When Nb substituting for Zn in ZnAl2O4 spinel (space group Fd-3m) (1 in 8) is calculated with DFT (LDA) (remark: doubtful: the moment doesn't fit the electron count, so bands are partly filled on this k-mesh), the total spin magnetic moment of the cell is 2.482 μB and the maximum atom-resolved spin moment is 1.839 μB. When the Bi_Nb defect in A15 Nb3Au (1 in 24) is calculated with DFT-r2SCAN, the unit cell dimension a is 5.242 angstrom, the doped-site bond distance d_avg, averaged over the 14 nearest neighbours is 3.110 angstrom and the relative variation of the volume per atom is 1.465 %. When the Ti_V defect in Nb2VO6 (space group P42/mnm, No. 136) (1 in 4) is calculated with HSE03 (remark: not the ground state), the total spin magnetic moment of the cell is 11 μB and the maximum atom-resolved spin moment is 2.154 μB. We ran DFT-r2SCAN on Ti3Ta2Ge3 (space group P63/mcm, No. 193) and found that its unit cell dimension a is 7.620 angstrom and its c is 5.304 angstrom. When the AuAg(10-11) surface (space group P-3m1, No. 164) (9.6 Å film) is calculated with DFT-r2SCAN, the work function Φ is 4.74 eV. We ran r²SCAN+D3(BJ)-ATM on In5Se6 (space group C2/m, No. 12) and found that its mean density of states in a window of roughly ±0.4 eV centred on E_F is 0.225 states/eV per atom. We ran rev-vdW-DF2 on the neutral Ag_Al defect (next to 3 Ag and 9 Al) in Ag3Al5 (space group P2/m, No. 10) (32-atom cell) and found that its mean density of states in a window of roughly ±0.4 eV centred on E_F is 0.315 states/eV per atom. We ran DFT-HSE06 on the Ge_C defect (site 2 of 4) in TiNb7Al4C4 (space group P3m1, No. 156) (25% Ge) and found that its mean density of states in a window of roughly ±0.4 eV centred on E_F is 0.356 states/eV per atom. When ordered Sn0.6Ge0.4 (space group C2, No. 5) is calculated with DFT (LDA), the mean density of states in a window of roughly ±0.4 eV centred on E_F is 0.104 states/eV per atom. We ran DFT-PBEsol on the neutral Va_Ru defect (11-fold site) in ZrRu6P4 (space group P-6m2, No. 187) (33-atom cell, from the pure elements) and found that its E_f is 1.75 eV. We ran optB88-vdW on the VMoC(11-20) surface (space group P3m1, No. 156) (7.4 Å film) and found that its mean density of states in a window of roughly ±0.2 eV centred on E_F is 0.928 states/eV per atom. We ran DFT-r2SCAN on the WCr(110) surface (space group Pm-3m, No. 221) (6.4 Å film) and found that its work function Φ is 4.89 eV. When the Ta8Au(001) surface (space group I4/mmm, No. 139) (3.4 Å film) is calculated with HISS (remark: doubtful: it includes the strain energy of another functional's geometry), the surface energy per unit area is 3.03 J/m2. We ran DFT (LDA) on the (100) surface of YTiGe (space group I4/mmm) (8.0 Å film) and found that its magnetic moment is 0.00 μB per atom. We ran DFT-r2SCAN on the tetragonal CeNbO4(001) surface (11.2 Å film) and found that its ionization potential (IP) is 3.61 eV. We ran HISS on the BaCu4As2(10-10) surface (space group R-3m, No. 166) (6.0 Å film) and found that its work function Φ is 3.57 eV.